| compound | symmetry | case | functional | remark | result |
|---|---|---|---|---|---|
| Sb4S5 | P21 | - | TASK | - | calculated bandgap 2.1 eV |
| SrScPd2Al | I-4m2 | - | HSE06 hybrid DFT | - | volume 22 A^3/atom |
| Hf2V3NbN6 | P-6m2 | on the lattice of Hf2Ta3NbN6 | DFT (PBEsol) | - | 300 K lattice-scattering resistivity in the basal plane 39.42 micro-ohm cm; phonon-induced electrical resistivity in the c direction at 300 K 170.3 micro-ohm cm; EPC constant λ 0.315; electronic mean free path at T = 300 K 4.217 nm |
| CsAgPbF6 | P312 | - | PBEsol+D3 | - | calculated min. direct gap 1.132 eV |
| In2Au4PBi | I4/mmm | - | r2SCAN meta-GGA | without LO-TO splitting | highest Γ-point phonon frequency 223 1/cm |
| Hf4Mn | I4/m | on the lattice of Ta4Mn | PET-OMat-S (machine-learned potential) | without LO-TO splitting | highest Γ-point phonon frequency 226 1/cm |
| Rb4KH5 | R-3m | on the lattice of Cs4KH5 | r2SCAN meta-GGA | - | low-frequency dielectric constant 11 |
| PtIrSi | P4/nmm | - | DFT (PBEsol) | - | lowest zone-centre optic mode frequency (negative when imaginary) 28.19 1/cm |